DFT results

orthorhombic Ag5 Pd1 (Cmmm), Ni substitutional on Pd, substituted fraction x = 1/6 by r2SCAN+rVV10 => substitutional energy 1.21 eV
TiCu2Al (Fm-3m), Li substituting for Al, 1 in 8 by r2SCAN (remark: doubtful: it includes the strain energy of another functional's geometry) => substitutional energy 1.12 eV
Ti6Al2N (Fm-3m), V substituting for Ti, 1 in 24 by PET-OMat-S (machine-learned potential) => substitutional energy 0.43 eV
delta-MoN (P63mc), Li substituting for Mo (site 1 of 2), 1 in 16 by r2SCAN (remark: doubtful: a reported test of magnetic order or of stability may not show what is said of it) => substitutional energy -0.73 eV
triclinic S7 Ta1 Te1 W3 (P1), I substitutional on S (site 3 of 7), substituted fraction x = 1/14 by optB88-vdW (remark: doubtful: it includes the strain energy of another functional's geometry) => substitutional energy 0.85 eV
orthorhombic ordered Ge0.125Si0.875 (Pmn2_1), In substitutional on Ge, substituted fraction x = 1/4 by MS-B86bl (remark: doubtful) => substitutional energy 1.50 eV
Hf3Zr3CN3 (Cm), Bi substituting for Hf (next to 3 N), 1 in 9 by HSE06 => substitutional energy 2.31 eV
tetragonal In2 La1 Pd9 (P4/mmm), Cd substitutional on In, substituted fraction x = 1/4 by r2SCAN+D3(BJ)+SOC (remark: doubtful: it includes the strain energy of another functional's geometry) => substitutional energy 0.86 eV